DFT results

Within mBEEF, Nb8Tl (space group Fmmm) is found to have an electronic DOS in a window of about ±0.2 eV centered on the Fermi energy of 0.926 states/eV per atom.